Ge4S7Te (Pm) was studied in LDA, where its density of states N(E) averaged over approximately EF ± 0.4 eV equals 0.187 states/eV per atom. WMoIrRu (Pmmm) was studied in r2SCAN+SOC, where its ΔEf equals -0.13 eV atom⁻¹. Within r2SCAN, PtTa5 (C2/m) (ε_biax = +0.75% in the (100) plane) is found to have an a-axis lattice constant of 10.18 Å, a b of 3.397 Å, a cell length c of 6.449 Å, a density ρ of 17.33 g/cm³, an average nearest-neighbour interatomic distance of 2.825 Å and a minimum first-shell distance around Ta of 2.821 Å. Within MN15, stannite CuZn2InS4 (I-42m) is found to have a theoretical energy gap of 3.61 eV.